DFT results

Calculations on AuAg2Sn4 (C2/m) with r2SCAN yield a shortest distance from Au to its first shell of neighbours of 2.800 Å and a longest distance from Au to its first shell of neighbours of 2.995 Å.